Compound; System; Method; Remark; Ga 2p3/2 binding energy (referenced to the vacuum level of the adsorbate-free surface, calibrated to one measured line) [eV]
adsorbate-free β-Ga2O3(010); "surface Ga atom (bonded to 3 O, and to F of the adsorbate; 0.1 Å above the adsorbate-free surface's top heavy atom) beside reacted WF6 (split into F5W (on Ga and O) and F (on Ga)), coverage 0.73 per nm²"; HSE06 ΔSCF on r²SCAN+rVV10 geometries; "its lab check passed, but had no case like this; the surface is metastable, as it has a lower form; its calibration, in a metal, may not carry over; other products may be lower"; 1122.57